Simulation summary

Q: What does DFT-PBEsol give for the band of the torsion of OH bonded to Si (one mode per cell) at the reacting site after the step O-H* + HfI4 → O-HfI3* + HI on α-cristobalite SiO2(101) with 4.9 single silanols per nm² (1.6 nm² cell) (remark: not checked against measurements; the product may have lower forms; rough, from few k-points)?
A: The infrared intensity (per cell, summed over both in-plane directions) is 83 km/mol.